According to r2SCAN, Sn₅Ge₄C₃ [Cm, monoclinic] (remark: without LO-TO splitting) has a highest optical phonon frequency at Γ of 912 1/cm.